DFT results

Ag2CoCu (P2/m), +1.6% biaxial strain in the (010) plane by DFT (PBEsol) (remark: doubtful) → εzz (z normal to the (010) plane) -1.177 %
Hf2NbO8Zr (Pmm2), -2.4% biaxial strain in the (010) plane by DFT (LDA) → εzz (z normal to the (010) plane) 1.913 %
MoO3 (Cmcm), -2.4% biaxial strain in the (010) plane by rev-vdW-DF2 → εzz (z normal to the (010) plane) 4.354 %
Al7BaCaGa (P2), +2% biaxial strain in the (010) plane by DFT (PBE) → εzz (z normal to the (010) plane) -1.662 %
AsBrSn2 (Pmn2_1), +2% biaxial strain in the (010) plane by rev-vdW-DF2 → εzz (z normal to the (010) plane) -1.243 %
Ag3AuGaIn3 (Amm2), -3% biaxial strain in the (010) plane by DFT (PBE) → εzz (z normal to the (010) plane) 5.094 %
GeO6Si2 (C2), +0.5% biaxial strain in the (010) plane by DFT (PBE) → εzz (z normal to the (010) plane) -0.154 %
Co4NbTi (Pmma), +1.6% biaxial strain in the (010) plane by DFT (PBEsol) → εzz (z normal to the (010) plane) -1.117 %
CaCu3Zn2 (Cmmm), -1% biaxial strain in the (010) plane by DFT (PBE) (remark: doubtful) → εzz (z normal to the (010) plane) 1.136 %